We ran DFT (r2SCAN) on Zr5SiN8 in R-3m and found that its enthalpy of formation is -1.5 eV per atom.
When In2Ga5N7 in R3m is calculated with hybrid DFT (HSE06), the enthalpy of formation is -0.3 eV per atom.